a t-Hf₀.₅Zr₀.₅O₂ (100) slab in vacuum (P42/nmc, 8 cation layers) (3.6 × 3.6 × 5.2 Å cell setting, Hf/Zr ordered in alternate layers, 3 O removed per 37 Å² of each surface and 2 F added per atom removed) was studied in one-shot HSE06 on r2SCAN+rVV10 orbitals and geometries (remark: not checked against measurements; the bare film is only metastable; it may have no barrier to the lower form; only metastable), where its energy change from the bare film (per O replaced by 2 F, taking up HF and giving off H2O, negative if favorable) equals -1.826 eV and its change in ionisation energy from the bare film (from the bulk band edge, mean of both faces) equals 2.72 eV. Within LDA on r2SCAN+rVV10 geometries, a free-standing (010) film of 6 cation layers cut from polar orthorhombic (Pca21) ZrO2 (polar axis c, with 1 × (O replaced by NH) on each face per 27 Å² cell) (remark: not checked against measurements; the bare film is only metastable) is found to have an energy change from the bare film (per O replaced by NH, taking up NH3 and giving off H2O, negative if favorable) of 1.446 eV.